hexagonal WTe2 (space group P-6m2) ((0001) in-plane biaxial strain of -0.5%) was studied in r2SCAN+rVV10, where its strain normal to the (0001) plane equals 0.331 %.
rhombohedral Sb4Se3 (space group R-3m) ((0001) in-plane biaxial strain of +1.5%) was studied in rev-vdW-DF2, where its strain normal to the (0001) plane equals -1.891 %.
Within DFT-PBEsol, trigonal Co6PtGe4 (space group P3m1) ((0001) in-plane biaxial strain of +3%) is found to have a strain normal to the (0001) plane of -3.297 %.
Within DFT-HSE06, In4Al3Sb7 (space group R3m) (+1.5% biaxial strain in the (0001) plane) is found to have a strain normal to the (0001) plane of -0.775 %.
rhombohedral Si3Ge5 (space group R3m) ((0001) in-plane biaxial strain of +1.5%) was studied in DFT-HSE06, where its strain normal to the (0001) plane equals -0.505 %.
Within r2SCAN+D3(BJ), 1T-PtSe2 ((0001) in-plane biaxial strain of +2.25%) is found to have a strain normal to the (0001) plane of -4.780 %.
Within DFT-HSE06, Mg3HgZn4Se8 (space group P3m1) (-1% biaxial strain in the (0001) plane) is found to have a strain normal to the (0001) plane of 0.727 %.
Within DFT-r2SCAN, rhombohedral GeSi7 (space group R-3m) ((0001) in-plane biaxial strain of +2.4%) is found to have a strain normal to the (0001) plane of -0.974 %.
Within DFT-PBEsol, rhombohedral MnCo4In3 (space group R-3m) ((0001) in-plane biaxial strain of +1%) is found to have a strain normal to the (0001) plane of -0.624 %.
Within DFT-r2SCAN, CdSnS (space group P3m1) (+1.2% biaxial strain in the (0001) plane) is found to have a strain normal to the (0001) plane of -1.114 %.
trigonal Hf4TiS5Se5 (space group P3m1) ((0001) in-plane biaxial strain of +2%) was studied in r2SCAN+D3(BJ), where its strain normal to the (0001) plane equals -0.930 %.
3R-TaS2 ((0001) in-plane biaxial strain of +1%) was studied in r2SCAN+D3(BJ), where its strain normal to the (0001) plane equals -0.244 %.